formula & symmetry & system & theory & remark & result & measured \\
\hline
half-Heusler TiPdGe & - & neutral Ti_Ge center, supercell size: 24 atoms, reference: pure elements & LDA & - & energy of formation 3.14 eV & - \\
MgFe6P4 & P-6m2 & As_P center (6-fold site), substitution level 1/12 & TM & - & DOS near EF (about ±0.4 eV) 0.951 states/eV per atom & - \\
Ti4MnSe8 (001) surface & F-43m & film thickness 5.2 Å & HISS & - & net magnetic moment μ 0.54 μB/atom & - \\
AZTS (Ag2ZnSnS4) & I-42m & - & r²SCAN & - & a 5.484 angstrom; unit-cell parameter c 12.20 angstrom & a = 5.786, c = 10.829 Å (pirquitasite, stannite type) \\
Sc4Sb2PS & Cmmm & - & LAK & doubtful: it includes the strain energy of another functional's geometry & mixing energy relative to Sc4Sb3S and Sc4P3S in the Cmmm structure 95.73 meV per atom & - \\
Ba5CrN5 & C2/m & Na_Ba center (site 2 of 4), substitution level 1/20 & optPBE-vdW & - & net μ_spin per cell 1 μ_B; largest atomic spin magnetic moment 0.029 μ_B & - \\
La4Ni3Sb8 & P-4m2 & neutral V_Sb center (site 3 of 4), supercell size: 30 atoms & HSE06 & - & DOS near EF (about ±0.4 eV) 0.476 states/eV per atom & - \\
BaPt4In & F-43m & neutral V_Pt center, supercell size: 24 atoms & HSE06 & - & DOS near EF (about ±0.4 eV) 0.327 states/eV per atom & - \\
Li2O & Fm-3m & - & r2SCANh & - & theoretical width of the largest electronic gap close to EF 6.558 eV; theoretical energy separation between the highest filled and lowest empty states 6.558 eV & band gap 8.0 eV (single crystal) \\
Ti2Ge & I4/mmm & - & r²SCAN & - & a 3.677 angstrom; unit-cell parameter c 14.34 angstrom & - \\
MgZrSn & - & film with its surfaces parallel to the (001) planes, film thickness ~8 Å, plane indexed on the ordered lattice, Pb replacing the outermost Sn atoms & GGA-PBEsol & - & work function Φ 4.17 eV & - \\
Au2SiTe4 & - & (101) film, about 10 Å thick (on the ordered crystal's own axes), with S for the outermost Te & GGA-PBEsol & - & mean distance to the closest neighbouring atom 2.410 angstrom; thickness d from the bottommost to the topmost atom 8.230 angstrom; distance from a substituted site to the nearest host atom in the film 2.086 angstrom & - \\
tin monoarsenide (SnAs) & - & film with its surfaces parallel to the (100) planes, ≈8-Å-thick layer & GGA-PBEsol & - & DOS near EF (about ±0.2 eV) 0.588 states/eV per atom & - \\
Ca3C3Cl2 & Cmcm & Sc_Ca center (8-fold site), substitution level 1/12 & r²SCAN & - & net μ_spin per cell 1 μ_B; largest atomic spin magnetic moment 0.317 μ_B & - \\
RbAg3Te2 & P-1 & - & HISS & - & theoretical width of the largest electronic gap close to EF 1.319 eV; theoretical energy separation between the highest filled and lowest empty states 1.319 eV & - \\
Hf2AsP & P63/mmc & neutral As_P center, supercell size: 32 atoms & r²SCAN & - & DOS near EF (about ±0.4 eV) 0.247 states/eV per atom & - \\
YAuO & P4/nmm & La substituting for Y, 1 in 8 & WC & - & theoretical energy separation between the highest filled and lowest empty states 0.000 eV & - \\
Sr3Ca3SnSi2 & P-62c & - & GGA-PBEsol & - & volume per atom 30.9 Å3/atom & - \\
K2NiPbN6O12 & Fm-3 & C_N center, substitution level 1/12 & r2SCAN+rVV10 & - & theoretical width of the largest electronic gap close to EF 1.251 eV; theoretical energy separation between the highest filled and lowest empty states 1.251 eV & - \\
AgCu2Al2 & P4/mbm & neutral Al_Ag center, supercell size: 40 atoms, reference: pure elements & r²SCAN & - & energy of formation 0.44 eV & - \\
SrCaSb & I4/mmm & (100) surface, 4.8 Å film & HSE06 & - & theoretical band gap 0.52 eV & - \\
VCrGe2O8 & Imm2 & - & MACE-MPA-0 (machine-learned potential) & - & polycrystalline shear modulus in the Voigt-Reuss-Hill approximation 101.0 GPa; isotropic Young's modulus in the Voigt–Reuss–Hill (VRH) scheme 258.4 GPa; maximum zone-centre vibrational frequency of the computational cell 783.0 cm^-1; mixing energy relative to CrGeO4 and VGeO4 in the I41md structure -37.18 meV per atom; Poisson's ratio from the Hill-averaged bulk and shear moduli 0.279; longitudinal wave velocity of the polycrystalline aggregate 7.978 km/s & - \\
Fe6CoPd5 (001) surface & Immm & film thickness 11.2 Å & r²SCAN & - & net magnetic moment μ 1.87 μB/atom & - \\
PdCu2Ag6 & Immm & - & EAM (force field) & - & polycrystalline shear modulus in the Voigt-Reuss-Hill approximation 36.83 GPa; isotropic Young's modulus in the Voigt–Reuss–Hill (VRH) scheme 99.92 GPa; maximum zone-centre vibrational frequency of the computational cell 174.3 cm^-1; mixing energy relative to PdCu8 and PdAg8 in the I4/mmm structure 28.16 meV per atom; Poisson's ratio from the Hill-averaged bulk and shear moduli 0.356; longitudinal wave velocity of the polycrystalline aggregate 4.009 km/s & - \\